The (10-10) surface of Pd2AuCuSn4 in P-3m1 (10.7 Å film) was studied in HSE06 hybrid DFT, where its work function φ equals 4.28 eV.
Within HSE06 hybrid DFT, the (110) surface of cubic AlAu2Sc in Fm-3m (11.5 Å slab) is found to have a work function φ of 4.02 eV.
Within r2SCAN meta-GGA, the (010) surface of YSc2Hf3N6 in C2/m (9.6 Å film) is found to have a work function φ of 2.74 eV.
Within HSE06 hybrid DFT, the (10-10) surface of hexagonal AlFe3Sc2 in P6_3/mmc (4.3 Å slab) is found to have a work function φ of 3.03 eV.
The (101) surface of tetragonal Zr4Mg5 in I4/mmm (7.6 Å slab) was studied in DFT (PBEsol), where its work function φ equals 3.66 eV.
The (110) surface of TiPd2In in Fm-3m (11.2 Å film) was studied in r²SCAN+rVV10+SOC, where its work function φ equals 4.43 eV.
Within OFR2, the (100) surface of tetragonal SnHf8 in I4/mmm (14.2 Å slab) is found to have a work function φ of 3.53 eV.
The (110) surface of CaMgLa2 in P4mm (13.0 Å film) was studied in BEEF-vdW, where its work function φ equals 3.05 eV.
The (100) surface of tetragonal Cu8P in I4/mmm (3.8 Å slab) was studied in vdW-DF2, where its work function φ equals 4.34 eV.
Within HSE06 hybrid DFT, the (11-20) surface of rhombohedral PdMgSrBa in R3m (11.4 Å slab) is found to have a work function φ of 2.68 eV.
A slab cut parallel to the (111) plane of Cu2P (approx. thickness 12 Å, Ir instead of the outermost Cu) was studied in HSE06 hybrid DFT, where its work function φ equals 5.17 eV.
The (001) surface of Ir2Si in Pnma (15.3 Å film) was studied in optB86b-vdW, where its work function φ equals 5.23 eV.
Within HSEsol, the (110) surface of orthorhombic AgW in Cmme (10.3 Å slab) is found to have a work function φ of 4.42 eV.
Within DFT (PBEsol), the (010) surface of monoclinic InCu3Ag2 in Cm (6.1 Å slab) is found to have a work function φ of 4.29 eV.
The (001) surface of tetragonal Ga4Ba9 in I4/m (8.4 Å slab) was studied in optB88-vdW, where its work function φ equals 2.48 eV.
Within DFT (PBEsol), the (001) surface of orthorhombic SnGe2 in Imma (12.0 Å layer with hydrogen surface passivation) is found to have a work function φ of 4.16 eV.